formula	system	method	remark	binding energy of H relative to interstitial H at 4.7 Å into the amorphous InGaZnO4, positive for bound, E_F at the a-InGaZnO4 VBM [eV]	H binding energy relative to interstitial H 4.7 Å into a-InGaZnO4, positive if bound, E_F at midgap of a-InGaZnO4 [eV]	E_b(H) referenced to H interstitial 4.7 Å inside a-InGaZnO4, bound > 0, E_F = E_C of a-InGaZnO4 [eV]
O-deficient site (V_O) with added H close to the a-Al2O3/a-InGaZnO4 interface	2.5 Å into the amorphous InGaZnO4 from interface 2	DFT-r2SCAN	one site in one model; the defect moves or rebonds away from this site; a lower state of another sort isn't counted; a lower structure may be missing; the passivant doesn't stay bonded at the defect; includes a wider rearrangement of the stack; not checked against measurements	-0.75	-0.75	-0.75